DFT results

SG4 predicts that rocksalt YN (+3.6% shear strain between [001] and [110]) has a total energy per atom referenced to zero strain of 7.273 meV/atom and a shearing stress of 4.523 GPa.
WC predicts that Ca3SnF2 (Cmcm) (-0.8% biaxial strain in the (001) plane) has a total energy per atom referenced to zero strain of 0.728 meV/atom and an average in-plane stress (σ_xx + σ_yy)/2 (tensile > 0) of -0.649 GPa.
r2SCAN+D3(BJ) gives Sb4Se3 (R-3m, No. 166) (+2% uniaxial strain along [1-100]) a total energy per atom referenced to zero strain of 2.083 meV/atom and an axial stress under uniaxial loading (tensile positive) of 1.192 GPa.
PET-OMAD-S+D3(BJ) (machine-learned potential) gives GaBP2 (P3m1, No. 156) (-1.5% biaxial strain in the (0001) plane) a total energy per atom referenced to zero strain of 5.238 meV/atom and an average in-plane stress (σ_xx + σ_yy)/2 (tensile > 0) of -3.784 GPa.
DFT-r2SCAN gives chalcopyrite BeSiN2 (I-42d, No. 122) (+1.5% biaxial strain in the (100) plane, other dimensions held) a total energy per atom referenced to zero strain of 6.058 meV/atom and an average in-plane stress (σ_xx + σ_yy)/2 (tensile > 0) of 7.997 GPa.
DFT-HSE06 gives Au3Cu (Pm-3m) (+2.4% shear strain between [110] and [001]) a total energy per atom referenced to zero strain of 0.732 meV/atom and a shearing stress of 0.791 GPa.
DFT-r2SCAN predicts that MgZn4Se3Te2 (R3m, No. 160) (+1% biaxial strain in the (0001) plane) has a total energy per atom referenced to zero strain of 1.689 meV/atom and an average in-plane stress (σ_xx + σ_yy)/2 (tensile > 0) of 1.026 GPa.
SCAN predicts that Fe4HfSi3 (P4/mmm, No. 123) (-3% biaxial strain in the (001) plane, other dimensions held) has a total energy per atom referenced to zero strain of 43.04 meV/atom and an average in-plane stress (σ_xx + σ_yy)/2 (tensile > 0) of -21.44 GPa.